First-principles data

| Crystal | Symmetry | System | Theory | Remark | DOS near E_F (about ±0.2 eV) [states/eV per atom] |
|---|---|---|---|---|---|
| intermetallic VW3 | Fm-3m, cubic | (110)-oriented surface, 4.4 Å thick film | DFT (PBEsol) | doubtful | 1.192 |
| intermetallic Ti3MoRh2 | P4/mmm, tetragonal | (110)-oriented surface, 8.8 Å thick film | DFT (PBEsol) | - | 0.928 |